Q: What does rSCAN give for ScFe2SiC in Cmcm?
A: The D(E) averaged from about 0.4 eV below to about 0.4 eV above EF is 0.785 states/eV per atom.

Task: estimate the WC result for BeHgS2 in I-42d.
Answer: mh* (harmonic average over directions) 0.467 mₑ

Q: What does HSE06+D3 give for an ultrathin sheet of HfZr2S6 in P-31m (1-layer slab)?
A: The ionization energy is 7.1 eV.

Q: What does PET-OMAD-S (machine-learned potential) give for a silver substitutional on indium in Sr2AuIn6 in P-3m1 (sublattice concentration 1/36)?
A: The substitution energy is 0.2 eV.

Q: What does DFT-r2SCAN give for a neutral Ge vacancy (site 2 of 3) in Y2CuNi3Ge4 in P-4m2 (30-atom cell, from the pure elements)?
A: The formation energy is 1.7 eV.

Q: What does DFT-HSE06 give for a Hf3MoRu2(110) slab in P4/mmm (11.4 Å thick)?
A: The calculated band gap is 0.0 eV.

Q: What does EAM (force field) give for Fe4Ni5PtCu2 in I4/mmm?
A: The Voigt–Reuss–Hill shear modulus is 56.83 GPa, the E_Hill is 151.2 GPa, the max. Γ phonon freq. (computed cell) is 295.6 cm⁻¹, the enthalpy of mixing ΔH_mix from the P4/mmm end members Fe2Ni3Cu and Fe2Pt3Cu is -15.79 meV per atom and the ν (Hill average) is 0.331.

Q: What does MS-PBEl give for the (10-10) surface of Ca6NiSb2 in P-62m (14.2 Å film)?
A: The E_vac − EF is 2.7 eV.